{"formula": "tetragonal CuAu2Ti(110) slab", "sg": "P4/mmm, No. 123", "case": "8.4 Å film", "xc": "DFT (PBEsol)", "electronic density of states near the Fermi level (within about 0.2 eV) [states/eV per atom]": 0.730, "spin polarisation in the vicinity of the Fermi level [%]": 13.78, "max. atomic spin moment ms [μB]": 0.719}
{"formula": "trigonal Pb3Se2Te", "sg": "P-3m1, No. 164", "xc": "HSE06 hybrid DFT", "computed maximum gap around the Fermi energy [eV]": 0.949, "computed energy of the lowest unoccupied state relative to the highest occupied state [eV]": 0.949}
{"formula": "Ta2Mo3", "sg": "P4/mmm", "xc": "DFT (PBEsol)", "B0 [GPa]": 254}
{"formula": "tetragonal ordered Rb2Al0.5In2.5", "sg": "I4mm, No. 107", "xc": "HSE06 hybrid DFT", "crystal density [g/cm^3]": 4.146, "mean nearest-neighbour distance [Å]": 3.217, "lattice constant a [Å]": 6.895, "lattice parameter c [Å]": 15.89, "avg. distance from In to its 4 NNs [Å]": 2.933, "avg. distance from Al to its 4 NNs [Å]": 2.972}
{"formula": "hexagonal Sn2Zn3RhLa3", "sg": "P-62m, No. 189", "xc": "DFT (PBEsol)", "volume per atom [A^3/atom]": 23}
{"formula": "tetragonal Rh2Co2TiMg3", "sg": "P-4m2, No. 115", "xc": "r2SCAN meta-GGA", "electronic density of states near the Fermi level (within about 0.4 eV) [states/eV per atom]": 0.611, "enthalpy of mixing ΔH_mix from the P4/mmm end members Mg3TiRh4 and Mg3TiCo4 [meV atom⁻¹]": 8.685}
{"formula": "tetragonal Fe5TaTi4(110) slab", "sg": "P4/mmm, No. 123", "case": "4.2 Å film", "xc": "DFT (PBEsol)", "electronic density of states near the Fermi level (within about 0.2 eV) [states/eV per atom]": 1.167, "spin polarisation in the vicinity of the Fermi level [%]": -25.56, "max. atomic spin moment ms [μB]": 1.635}
{"formula": "monoclinic In2Sc3Te6(110) slab", "sg": "C2/m, No. 12", "case": "11.9 Å film", "xc": "PET-OMat-S (machine-learned potential)", "specific surface energy [J m⁻²]": 0.3}
{"formula": "tetragonal SnInRu", "sg": "P4/mbm, No. 127", "xc": "PBEsol+DMFT", "maximum long-time d-shell magnetic moment in the paramagnetic phase [μB]": 0.101, "instantaneous d-shell moment (maximum over sites) [μB]": 1.447, "quasiparticle mass enhancement factor m*/mb": 1.133}
{"formula": "AgGaSeTe", "sg": "I212121", "case": "Zn substituting for Ga, 1 in 8", "xc": "r2SCAN meta-GGA", "lattice constant a [Å]": 6.043, "length of lattice vector b [Å]": 6.250, "lattice parameter c [Å]": 11.69, "average bond length at the dopant site (4 nearest neighbors) [Å]": 2.544, "change in average atomic volume [%]": -0.372}
{"formula": "MgTiPd14", "sg": "P4/mmm", "case": "neutral Pd vacancy (site 1 of 5), 32-atom cell, from the pure elements", "xc": "r2SCAN meta-GGA", "defect formation enthalpy ΔHf [eV]": 1.3}
{"formula": "orthorhombic ordered HgS0.25Se0.75", "sg": "Pmn21, No. 31", "xc": "HSE06 hybrid DFT", "computed energy of the lowest unoccupied state relative to the highest occupied state [eV]": 0.039}